Computed values

We ran optB88-vdW on a (101) film of RbIF (about 8 Å thick (on the ordered crystal's own axes), with Cs for the outermost Rb) and found that its E_vac − E_CBM is 2.30 eV.
When the (11-20) facet of CdSnS2 (P63mc) (film thickness 9.9 Å) is calculated with r²SCAN, the E_vac − E_CBM is 3.71 eV.